Crystal, Symmetry, Method, Cell volume per atom [Å^3/atom]
Pd5DyGe, #123, DFT (r2SCAN), 16.7
Zr12TiSn3O32, I-43m, DFT (r2SCAN), 11.2
ThPr, #166, r2SCAN+D4, 33.8
Mn6FeCo5, Immm, DFT (r2SCAN), 11.8